{"formula": "O₅TaV", "sg": "C2/c, monoclinic", "xc": "HSE06", "calculated least direct gap [eV]": 3.84}
{"formula": "Co(CN)3", "sg": "Fm-3m", "xc": "HSE06", "calculated least direct gap [eV]": 5.28}